Calculated properties

Crystal	Space group	Case	Method	Remark	Result
Y₅RuIr₄	No. 123	(101) face, 13.3 Å thin film	HSE06 hybrid DFT	doubtful: it includes the strain energy of another functional's geometry	surface energy 2.02 J/m²
Ruddlesden-Popper Sr2TiO4	I4/mmm	Ru substituting for Ti, 1 in 5	MS0	-	net spin moment of the cell 2 μB; largest spin moment on one atom 1.425 μB
Pb₈SSe₃Te₄	No. 166	substitutional bismuth on the tellurium site (Bi(Te)) (site 1 of 2), site fraction 1/8	DFT-LDA	-	calculated widest gap near the Fermi level 0.289 eV; calculated gap between filled and empty levels 0.000 eV
Hf₃Se₄Te₂	No. 156	-	rVV10	-	density of states within about 0.4 eV of the Fermi level 0.201 states/eV per atom